CoSi2(111) without adsorbates, its outer trilayer consisting of one Co plane between two Si planes, surface Co atom (bonded to 7 Si, and to C of the adsorbate; 0.5 Å below the adsorbate-free surface's top heavy atom) beside intact adsorbed CH2, adsorption density 0.91 nm⁻² by r2SCAN+rVV10 → minimum Co–Si bond length 2.26 Å, maximum bond distance r_max(Co–Si) 2.39 Å, Co–C bond length to the adsorbate 2.08 Å